According to DFT-r2SCAN, K4HClBr2 (P2/m) (+2.25% biaxial strain parallel to (001)) has a distance from Cl to its farthest first-shell neighbor of 3.155 angstrom and a relative change in the (001) interplanar spacing of -2.174 %.
At the DFT-r2SCAN level, ordered LaBr2I0.5Cl0.5 (Amm2) (P = 2 GPa) shows a distance from Cl to its farthest first-shell neighbor of 2.841 angstrom and a volume change of -10.65 %.
At the HSE06+D3 level, SiBr2Cl (C2/m) (P = 1 GPa) shows a distance from Cl to its farthest first-shell neighbor of 2.028 angstrom and a volume change of -12.07 %.
At the r2SCAN+D3(BJ) level, C2H3AgClN (P21/m) (at 1.5 GPa) shows a distance from Cl to its farthest first-shell neighbor of 2.589 angstrom and a volume change of -7.847 %.
According to r2SCAN+D3(BJ), C2ClNO (P-1) (at 3 GPa) has a distance from Cl to its farthest first-shell neighbor of 1.721 angstrom and a volume change of -17.78 %.
At the DFT-r2SCAN level, CsVOBrCl3 (P1) shows a distance from Cl to its farthest first-shell neighbor of 2.293 angstrom.
According to HSE06+D3, Cl3F (Cmc21) (P = 6 GPa) has a distance from Cl to its farthest first-shell neighbor of 1.967 angstrom and a volume change of -33.73 %.
According to DFT-r2SCAN, HgTl2PbCl4 (C2/m) (-1% biaxial strain parallel to (100)) has a distance from Cl to its farthest first-shell neighbor of 3.228 angstrom and a relative change in the (100) interplanar spacing of 1.675 %.
According to r2SCAN+D3(BJ), sulfurous dichloride (P21/m) (P = 1 GPa) has a distance from Cl to its farthest first-shell neighbor of 2.107 angstrom and a volume change of -8.855 %.